Simulation summary

Task: estimate the TASK result for a Ge vacancy near the interface of SiO2 on Si0.75Ge0.25(001) strained to Si (2.1 Å into the Si0.75Ge0.25 from interface 1, at a site bonded to 1 Ge + 3 Si) (remark: one site in one model; a metastable level in HSE06; the defect moves or rebonds away from this site; includes a wider rearrangement of the stack; a lower state of another sort isn't counted; the same calculation in HSE06 missed its lab check).
Answer: transition level above valence band of Si0.75Ge0.25 (0/-1) 0.21 eV

Q: What does HSE06 hybrid DFT give for H at an interstitial site near the interface between HfO2/SiO2 and strained Si0.75Ge0.25(001) (in-plane lattice parameter of Si) (6.6 Å into the Si0.75Ge0.25 from interface 4, the lower (001) face of Si0.75Ge0.25 against SiO2, bonded to 2 Si at charge +1, bonded to 1 Si at charge -1) (remark: one site in one model; a metastable level; this method missed its lab check)?
A: The transition level above valence band of Si0.75Ge0.25 (0/-1) is 0.37 eV, the transition level below conduction band of Si0.75Ge0.25 (0/-1) is 0.55 eV, the transition level above valence band of amorphous HfO2 (0/-1) is 3.85 eV, the transition level below conduction band of amorphous HfO2 (0/-1) is 1.71 eV, the transition level above valence band of amorphous SiO2 (0/-1) is 4.41 eV and the transition level below conduction band of amorphous SiO2 (0/-1) is 3.06 eV.